DFT results

According to PBEsol+D3(BJ), SrAuSb (P-6m2) (+0.8% uniaxial strain along [11-20]) has an average DOS within approximately ±0.2 eV of the Fermi level of 0.191 states/eV per atom.